Calculated properties

| compound | space group | system | functional | remark | result | measured |
|---|---|---|---|---|---|---|
| SiP2O7 | P63/m | - | DFT-PBE | - | hole effective mass (harmonic mean over directions) 1.882 m_e | - |
| AlBAs2 | I212121 | -1% uniaxial strain along [001] | DFT-r2SCAN | - | hole effective mass (harmonic mean over directions) 0.273 m_e; E_strain 0.664 meV per atom; σ_uniaxial (tensile > 0) -1.152 GPa | - |
| CdMgCa2N2I2 | Cmm2 | - | PBEsol+D3 | doubtful | hole effective mass (harmonic mean over directions) 2.069 m_e | - |
| La2YScO6 (lanthanum yttrium scandium oxide) | P3m1 | - | vdW-DF | - | hole effective mass (harmonic mean over directions) 2.857 m_e | - |
| Pb3Hf2SnO9 (lead hafnium tin oxide) | P4/mmm | - | DFT-PBE | - | hole effective mass (harmonic mean over directions) 1.738 m_e | - |
| ordered Ga0.2Al0.8P | Imm2 | - | DFT (LDA) | - | hole effective mass (harmonic mean over directions) 0.317 m_e; polycrystalline shear modulus in the Voigt-Reuss-Hill approximation 48.45 GPa; VRH-averaged elastic modulus E 123.2 GPa; isotropic Poisson ratio (VRH) 0.271; theoretical Vickers hardness (Hv, empirical model) 7.316 GPa | - |
| SnTiBiLiO6 | R3 | +2.25% uniaxial strain along [11-20], other dimensions held | DFT-r2SCAN | doubtful | hole effective mass (harmonic mean over directions) 2.504 m_e | - |
| HgZnGa4S8 | C2 | at 6 GPa | revPBE | - | hole effective mass (harmonic mean over directions) 0.417 m_e | - |
| Sb2GeO5 | Cmc21 | - | DFT-PBEsol | - | hole effective mass (harmonic mean over directions) 2.274 m_e | - |
| InGa4AlN6 (indium gallium aluminum nitride) | Cm | -1% biaxial strain in the (010) plane | DFT-PBEsol | - | hole effective mass (harmonic mean over directions) 0.519 m_e; E_strain 2.749 meV per atom; average in-plane stress (σxx + σyy)/2 (tensile > 0) -3.613 GPa | - |
| 4H-SiC | P63mc | +1% biaxial strain in the (11-20) plane | DFT (LDA) | - | hole effective mass (harmonic mean over directions) 0.700 m_e; E_strain 3.510 meV per atom; average in-plane stress (σxx + σyy)/2 (tensile > 0) 5.395 GPa | unstrained SiC (4H, P63mc): hole mass = 1 m_e (density-of-states) |
| HgSnS2 (mercury tin sulfide) | P-6m2 | - | r2SCAN+rVV10 | doubtful: the gap is so narrow that the bands may be inverted | hole effective mass (harmonic mean over directions) 0.586 m_e | - |
| InS (indium sulfide) | - | ultrathin sheet, -1.6% uniaxial strain in its plane, at right angles to a shortest lattice vector | r2SCAN+D4 | doubtful | hole effective mass (harmonic mean over directions) 3.810 m_e | - |
| LaYO3 (lanthanum yttrium oxide) | P3m1 | - | DFT (LDA) | doubtful | hole effective mass (harmonic mean over directions) 1.125 m_e | - |
| Mo2SSeTe2 | Cm | +2.25% shear strain between [100] and [010] | rVV10 | - | hole effective mass (harmonic mean over directions) 1.454 m_e; E_strain 0.620 meV per atom; shear stress 0.374 GPa | - |
| AlAs (aluminum arsenide) | - | +2.4% uniaxial strain along [001], other dimensions held | SCAN | - | hole effective mass (harmonic mean over directions) 0.261 m_e; E_strain 4.829 meV per atom; σ_uniaxial (tensile > 0) 2.761 GPa | - |